| crystal | space group | case | theory | remark | E_f [eV atom⁻¹] | experiment |
|---|---|---|---|---|---|---|
| hexagonal MoTiN2 | P-6 | - | MS2 | doubtful: it includes the strain energy of another functional's geometry | -0.96 | - |
| HfSi | Cmcm | - | PET-MAD-S 1.6 (machine-learned potential) | doubtful: it relaxed to a cell whose proportions differ from the given one's by over 8% | -0.49 | HfSi (Pnma): formation enthalpy = -34 kcal/mol (298 K, listed as formation energy) |
| trigonal Al2GaAs2Sb | P3m1 | - | LDA | - | -0.27 | - |
| tetragonal ordered PbHf0.5Ti0.5O3 | P4/mmm | - | revPBE | - | -2.40 | - |
| cubic GaScLa2O6 | Fm-3m | - | GGA-PBE | doubtful: it includes the strain energy of another functional's geometry | -2.94 | - |
| cubic Cd3Ta | Pm-3m | - | GGA-PBE | - | 0.30 | - |
| cubic Fe4ScLa | F-43m | - | SevenNet-0 (machine-learned potential) | - | -0.09 | - |
| ZrTiSe4 | P-3m1 | - | GGA-PBE | doubtful: it includes the strain energy of another functional's geometry | -1.23 | - |
| Hg2STe | Pmmn | - | GGA-PBEsol | - | -0.06 | - |
| rhombohedral ScAlO3 (scandium aluminate) | R3c | - | GGA-PBEsol | - | -3.32 | - |
| tetragonal Ni2ZnO4 | I41/a | - | PBE+U | - | -1.24 | - |
| hexagonal SiC (silicon carbide) | P63/mmc | - | GGA-PBE | doubtful: it includes the strain energy of another functional's geometry | 0.57 | SiC (phase not stated): formation enthalpy = -0.325 eV/atom (298 K) |
| trigonal Na2PO8F | P3 | - | LDA | doubtful: it includes the strain energy of another functional's geometry | -0.86 | - |
| orthorhombic WTi2N3 | Immm | - | LDA | doubtful: it includes the strain energy of another functional's geometry | -1.56 | - |
| triclinic AlGaInSb3 | P1 | P1 order with 62% unlike pairs | GGA-PBEsol | - | -0.09 | - |
| orthorhombic MoRuSi4 | Cmme | - | GGA-PBE | - | -0.39 | - |